{"compound": "clean amorphous Al2O3 surface", "system": "reaction Al(hfac)* + Hhfac(g) → Al(hfac)2* + H* (on O) at a top Al atom (originally bonded to 3 O), 1.11 nm² surface cell", "method": "rev-vdW-DF2//r²SCAN+rVV10", "remark": "not checked against measurements; a state may be metastable; crowded by its periodic images; one patch of a glass that a learned potential made", "reaction energy of the ligand's uptake [eV]": -1.56}
{"compound": "gaseous Zn(OAc)", "system": "name: (acetato)zinc", "method": "CCSD(T)//ωB97X-D3(BJ)", "remark": "not checked against measurements", "vertical IP [eV]": 8.19, "adiabatic ionisation potential (AIP) [eV]": 7.92, "vertical electron affinity [eV]": 1.39, "electron affinity (adiabatic, anion rearranged) [eV]": 1.76, "VDE of the rearranged anion [eV]": 2.63}
{"compound": "an adatom of C on free-standing monolayer 2H-WS2", "method": "HSE06", "remark": "the same atoms are lower as another defect; such sites, shapes and spins missed their lab check", "z(C) − z(outer atomic plane), charge state q = -1 [Å]": 1.68, "Bader charge of the C atom in charge state -1 [e]": -0.36}
{"compound": "wurtzite AlN with Ca on 8.33% of the cation sites and Si on 8.33% of the cation sites", "system": "(0001) film at -2% biaxial strain, one quasi-random Al40Ca4Si4N48 cell, uniform polarization reversal through the layered hexagonal structure", "method": "PBEsol", "remark": "not checked against measurements", "ΔEsw (switching barrier) [meV per formula unit]": 582.6, "energy of the polarization-reversed state with respect to the starting state, for a fixed dopant arrangement [meV per formula unit]": 1.2, "c-axis spontaneous polarization, half the polarization change on switching [μC cm⁻²]": 141.4}
{"compound": "cubic RuAl intermetallic", "space_group": "Pm-3m", "system": "suspended (111)-oriented film, 0.78 nm in thickness,, 9 atomic layers, symmetric Al termination", "method": "r²SCAN", "relaxed interlayer spacing d_1,2 (layers numbered from the top) [Å]": 0.617, "relaxed interlayer spacing d_2,3 (layers numbered from the top) [Å]": 0.941, "relaxed interlayer spacing d_3,4 (layers numbered from the top) [Å]": 0.883}
{"compound": "Hg segregated at the Σ9 (221)[1-10] symmetric tilt grain boundary in fcc Al", "system": "X_Al substitutional at the GB, distance to GB plane 0.6 Å, one X atom per 0.96 nm²", "method": "r²SCAN", "remark": "this method missed its lab check", "segregation energy ΔE_seg from a bulk Al substitutional site (negative if bound) [eV]": -0.49}
{"compound": "elementary step CH3C(CH)(CH3)NH2* + * → CH3C(C)(CH3)NH2* + H* on Mo(110)", "method": "harmonic transition-state theory on rev-vdW-DF2", "remark": "this method missed its lab check on barriers", "log10 of the forward rate coefficient in s⁻¹ at 200 °C": 9.7, "log10 of the forward rate coefficient in s⁻¹ at 300 °C": 10.4, "log10 of the forward rate coefficient in s⁻¹ at 400 °C": 10.8, "log10 of the reverse rate coefficient in s⁻¹ per surface site at 300 °C, for unit coverages of the reacting species": 4.9}
{"compound": "(101) surface of α-cristobalite SiO2 with a single-silanol density of 4.9 nm⁻²", "system": "C atom (in C4H12N2Sn; bonded to 3 H and N; C-N 1.46 Å; one of 3 alike) of the adsorbed product of the step O-Sn(NMe2)3* + H → O-Sn(NMe2)2* + HNMe2 (earlier: Sn(NMe2)4 binds at O-H and loses NMe2 as HNMe2), surface coverage 0.61 nm⁻²", "method": "r²SCAN on r²SCAN+rVV10 geometries", "remark": "the product may have lower forms", "Bader charge on C in the ground state [e]": 0.34, "final-state Bader charge of C, including the core-hole charge [e]": -0.78, "ΔN_Bader of the adsorbate (core-hole state minus ground state, overestimates charge transfer)": 0.09, "range of initial-state C 1s core-level shifts among like atoms (max − min) [eV]": 0.21}